Computed values

B3LYP-D4/C-PCM with 12 explicit outer waters predicts that aqueous [AuBr4]⁻ (square planar, singlet) has a mean bond length from Au to Br of 2.487 Å, a number of hydrogen bonds donated to the outer waters of 0.00 and a number of hydrogen bonds accepted from the outer waters of 4.